Calculated properties

r²SCAN+rVV10 gives the reaction O-H* + WF6 → O-WF5* + HF (first ligand exchange) on hydroxylated monoclinic HfO2(-111), with 2.3 terminal OH and 2.3 bridging OH per nm² (1.31 nm² cell) (remark: not checked against measurements; includes a rearrangement after desorption; other bonds change too) a desorption energy of the gas-phase product of 0.02 eV.